Calculated properties

Compound, Space group, Case, Method, Result, observed
Y4Se5S, C2/m, (100) surface, r²SCAN+rVV10, ionisation energy 5.19 eV, -
TiRh2Cu, "Fm-3m, no. 225", -, r²SCAN+rVV10, formation energy per atom -0.56 eV atom⁻¹, -
tetragonal BiOCl, P4/nmm, -, HSE06 with spin-orbit coupling, HSE06+SOC band gap 3.23 eV; VBM spin splitting (HSE06) 0.000 meV; linear spin-splitting coefficient at the valence band maximum (HSE06) 0.00 eV Å; HSE06 Rashba fraction of the VBM spin texture 0.00 %; spin splitting at the bottom of the conduction band with the HSE06 hybrid functional 0.000 meV; linear spin-splitting coefficient at the conduction band minimum (HSE06) 0.00 eV Å, band gap 3.3 eV
anti-CdI2-type Ti2O, -, -, r2SCAN, density 5.11 g cm⁻³; decomposition energy (negative if stable) 7 meV atom⁻¹; cohesive energy of the solid 6.04 eV atom⁻¹; electronic density of states at the Fermi level N(E_F) 0.31 per eV per atom, "density 5 g/cm³ (hexagonal, X-ray density)"